First-principles data

| formula | space group | case | theory | result |
|---|---|---|---|---|
| scheelite-type IO4Rb | - | - | r2SCAN meta-GGA | net magnetization 0.00 μB/atom |
| Cu8Ag | I4/mmm | (301) surface | r2SCAN meta-GGA | electron work function 4.80 eV |